| crystal | case | functional | remark | core-level Ti 2p3/2 binding energy (from the vacuum level of the adsorbate-free surface, calibrated to one measured line) [eV] |
|---|---|---|---|---|
| hydroxylated anatase TiO2(001) surface (4.7 terminal OH/nm²) | Ti atom (in HI2OTi; bonded to O and 2 I, and to 2 O of the surface) of the adsorbed product of the step O-TiI3* + H2O → O-TiI2(OH)* + HI (earlier: TiI4 binds at O-H and loses I as HI), adsorbed at a surface density of 0.78 × 10¹⁴ per cm² | r2SCAN ΔSCF on r2SCAN+rVV10 geometries | its lab check passed, but had no case like this; the real surface's full reconstruction is left out; its calibration, in a metal, may not carry over; the product may have lower forms; less sure for a transition metal in a compound | 462.67 |